{"formula": "monoclinic HfO2", "sg": "P21/c", "case": "N on O's site next to interstitial Li", "xc": "DFT-HSE06", "metastable trap level Et − Ev (0/-1) [eV]": 5.65, "metastable trap depth Ec − Et (0/-1) [eV]": 0.04}